First-principles data

r2SCAN+rVV10 on rescaled r2SCAN geometries gives the V_Si–C complex in cubic trimolybdenum silicide (Pm-3n, cubic) (C coordinated by 6 Mo) (remark: not checked against measurements) a binding energy E_b between the vacancy and the C interstitial (zero-point vibrations omitted, positive if binding is favourable) of 2.74 eV and a trapping energy of interstitial carbon at the vacancy (positive if trapping is favourable, including r2SCAN zero-point energy) of 2.80 eV.
PBEsol on rescaled r2SCAN geometries predicts that the V_N–C complex in cubic tungsten mononitride (Pm-3m, cubic) (C coordinated by 4 W) (remark: not checked against measurements) has a binding energy E_b between the vacancy and the C interstitial (zero-point vibrations omitted, positive if binding is favourable) of 1.04 eV and a trapping energy of interstitial carbon at the vacancy (positive if trapping is favourable, including r2SCAN zero-point energy) of 1.03 eV.
RPBE on rescaled r2SCAN geometries predicts that the V_Si–C complex in tetragonal tungsten silicide (I4/mmm, tetragonal) (1 Si and 4 W around the carbon atom) (remark: not checked against measurements) has a binding energy E_b between the vacancy and the C interstitial (zero-point vibrations omitted, positive if binding is favourable) of 2.53 eV and a trapping energy of interstitial carbon at the vacancy (positive if trapping is favourable, including r2SCAN zero-point energy) of 2.59 eV.
PBEsol on rescaled r2SCAN geometries gives C trapped at a vacancy in Ta (P42/mnm) (the lowest of the inequivalent Ta sites, C next to 7 Ta, host Ta displaced off the lattice sites) (remark: not checked against measurements; includes the vacancy's move to another kind of site) a binding energy E_b between the vacancy and the C interstitial (zero-point vibrations omitted, positive if binding is favourable) of 0.40 eV and a trapping energy of interstitial carbon at the vacancy (positive if trapping is favourable, including r2SCAN zero-point energy) of 0.40 eV.